We ran r²SCAN on a regular As-As bond with added H near the interface of Al2O3 on As-terminated In0.5Ga0.5As(001) (1.2 Å into the In0.5Ga0.5As from interface 1, the upper As-terminated (001) face of In0.5Ga0.5As against Al2O3) (remark: one site in one model; one charge is only metastable; includes a wider rearrangement of the stack; the same calculation in HSE06 missed its lab check) and found that its (+2/+1) charge transition level above the VBM of In0.5Ga0.5As is -1.09 eV.